DFT results

Task: estimate the DFT-LDA result for N substituting for O (2-fold site) in CuAlSnO4 (space group Imma) (12.5% N).
Answer: density of states within about 0.4 eV of the Fermi level 0.289 states/eV per atom, net spin moment of the cell 0.000 μB and largest spin moment on one atom 0.000 μB

Task: estimate the DFT-LDA result for rhombohedral SnPt2Se6 (space group R-3).
Answer: density of states within about 0.4 eV of the Fermi level 0.195 states/eV per atom

Q: What does r²SCAN give for corundum-type V2O3 (space group R-3c)?
A: The density of states within about 0.4 eV of the Fermi level is 0.642 states/eV per atom and the largest spin moment on one atom is 1.315 μB.
Experiment gives it an ordered moment of 1.2 μB (for V).

Q: What does DFT-LDA give for a vanadium-on-Ti substitution (site 1 of 4) in monoclinic Ti6CN5 (space group P2/m) (16.7% V)?
A: The density of states within about 0.4 eV of the Fermi level is 0.433 states/eV per atom.

Q: What does DFT-LDA give for a neutral B-on-As antisite defect (BAs) (site 5 of 6) in trigonal GaB2As3 (space group P3m1) (36-atom cell)?
A: The density of states within about 0.4 eV of the Fermi level is 0.123 states/eV per atom.

Task: estimate the optB88-vdW result for a Ta-on-Nb substitution (TaNb) in WC-type NbN (5.56% Ta).
Answer: density of states within about 0.4 eV of the Fermi level 0.123 states/eV per atom

Task: estimate the GGA-PBEsol result for a neutral Hf-on-Ti antisite defect (HfTi) (site 1 of 3) in monoclinic Hf4Ti3IrSi8 (space group Pm) (32-atom cell).
Answer: density of states within about 0.4 eV of the Fermi level 0.429 states/eV per atom

Q: What does DFT-LDA give for cubic MgIrAl2 (space group Fm-3m)?
A: The density of states within about 0.4 eV of the Fermi level is 0.231 states/eV per atom.